First-principles data

[r²SCAN] Hf2Pd2AlSb (I-42d): m* of holes parallel to the (001) plane = 0.87 mₑ, hole effective mass along [001] = 0.97 mₑ
[r²SCAN] MgSiTeO6 (P-31c): m* of holes parallel to the (001) plane = 12 mₑ, hole effective mass along [001] = 2.5 mₑ
[r²SCAN] Sr6Ta2O11 (P1): m* of holes at 12° from the a-axis = 4.0 mₑ, mh* (13° from b*) = 8.1 mₑ
[r2SCAN+rVV10] Rb2CeS2Cl2 (I4/mmm): m* of holes parallel to the (001) plane = 0.47 mₑ
[r2SCAN+rVV10] C17H10FN3O2 (P-1): hole eff. mass (b direction) = 27 mₑ
[r2SCAN+U] LuMnF6 (I4/mmm): m* of holes parallel to the (001) plane = 5.1 mₑ, hole effective mass along [001] = 0.59 mₑ
[r²SCAN] ordered Rb0.5Li0.5GdS2 (Cmcm): hole effective mass along [001] = 0.78 mₑ, effective mass of holes in the a direction = 2.4 mₑ, hole eff. mass (b direction) = 4.5 mₑ
[r2SCAN+rVV10] Tl2PbThSe4 (P2/m): hole eff. mass (b direction) = 0.20 mₑ, effective mass of holes at an angle of 4° to [101] = 0.27 mₑ, effective mass of holes at an angle of 8° to [10−1] = 2.4 mₑ